Q: What does DFT-PBE give for a sheet of Si1 Te2?
A: The near-Fermi-level density of states (DOS, window half-width ≈ 0.2 eV) is 0.440 states/eV per atom.

Q: What does SevenNet-0 (machine-learned potential) give for Hf1 O4 Sn1 (R-3m, rhombohedral)?
A: The cell volume per atom is 11.2 Å^3/atom.

Task: estimate the DFT (r2SCAN) result for Hf1 N8 Ti1 Zr6 (P2/m, monoclinic) (uniaxial [010] strain of +3%).
Answer: near-Fermi-level density of states (DOS, window half-width ≈ 0.4 eV) 0.338 states/eV per atom, strain energy per atom 11.53 meV/atom and σ_uniaxial (tensile > 0) 10.35 GPa

Q: What does DFT (LDA) give for Mg1 O2 Zn1 (P4/mmm, tetragonal) (+1.5% equibiaxial strain in (001))?
A: The strain energy per atom is 3.805 meV/atom and the average in-plane stress (tensile positive) is 4.187 GPa.